CsLi7P4O14 (P-1); DFT-r2SCAN; shear modulus: 34.0 GPa; Young's modulus: 85.0 GPa; Poisson ratio: 0.25; density: 2.81 g/cm³; hydrostatic bulk modulus: 55.4 GPa; universal anisotropy index: 0.20
Ru3Mn (P63/mmc); DFT-r2SCAN; shear modulus: 133 GPa; Young's modulus: 335 GPa; Poisson ratio: 0.26; density: 11 g/cm³; hydrostatic bulk modulus: 235 GPa; universal anisotropy index: 0.08
RuCrNbTa (P4mm); DFT-r2SCAN; shear modulus: 103 GPa; Young's modulus: 271 GPa; Poisson ratio: 0.32; density: 11.7 g/cm³; hydrostatic bulk modulus: 247 GPa; universal anisotropy index: 0.58
IrMg3 (P63/mmc); DFT-r2SCAN; shear modulus: 32.5 GPa; Young's modulus: 86.2 GPa; Poisson ratio: 0.33; density: 5.98 g/cm³; hydrostatic bulk modulus: 83.0 GPa; universal anisotropy index: 0.69